CdZnSe2 (cadmium zinc selenide) in #115, +1% biaxial strain in the (001) plane / GGA-PBEsol / lowest optical phonon at the zone centre (negative if imaginary) 51.68 cm⁻¹